DFT results

PBEsol ΔSCF on r2SCAN+rVV10 geometries predicts that a C atom (bonded to H, 2 C and Ru; C-C 1.41 to 1.43 Å, C-Ru 2.27 Å; one of 5 alike) of intact adsorbed RuCp2 on clean Rh(111) surface (surface concentration Γ = 1.01 nm⁻²) (remark: not checked against measurements; partly dissociated, with a bond stretched by over 18%; at best metastable, as a reacted form is lower) has a work-function-corrected C 1s BE shift (adsorbate-free surface Φ added) relative to C bonded to H, 2 C and Ru in gas-phase Ru(C5H5)2 of -0.39 eV. ωB97M-V/SMD//B3LYP-D4 predicts that the first transition state in the aqueous cleavage of the Si-N bond of Si(OSi(OH)3)(OH)2-NHSiH3 (a cluster model of nitride with silica on it) by HF2⁻ with NH4⁺ (3 further explicit waters, etchant at 1 mol/L, its parts already together, associative path; at this point: Si-F forms) has a Wiberg bond index (WBI) for the Si-N bond to the departing group of 0.51, an IAO net charge q(Si) of the central atom of 1.90 e, a net atomic charge of the leaving N from IAO population analysis of -0.96 e and a WBI of the forming Si–F bond of 0.16. optB86b-vdW on r2SCAN geometries gives dissolved Cd in MoP (space group P-6m2) (rich limits set by the pure elements or spontaneous vacancies, ignoring other compounds) (remark: the same calculation in r2SCAN missed its lab check; this route is in doubt) an equilibrium activation energy for diffusion by the Mo vacancy mechanism, relative to its most stable site (Mo-rich limit) of 7.08 eV and an activation energy for Mo-vacancy-mediated diffusion at equilibrium under P-rich conditions, referenced to the most stable site of 4.49 eV. ωB97X-D3(BJ) gives the initial complex [Zr(N(CH₃)₂)4, H] of the gas-phase abstraction channel giving Zr(CH₃NCH₂)(N(CH₃)₂)3 + H₂ (multiplicity: doublet) a ΔS with respect to the free reactants at 298 K and 1 bar of -113.0 J/(mol K), a Zr–H distance for the extra bond between the two reactants of 2.00 Å, a Zr–H Mayer BO (additional inter-reactant bond) of 0.62, a N–H distance for the extra bond between the two reactants of 1.92 Å, a N–H Mayer BO (additional inter-reactant bond) of 0.20 and a Hirshfeld charge of the first reactant fragment of 0.09 e.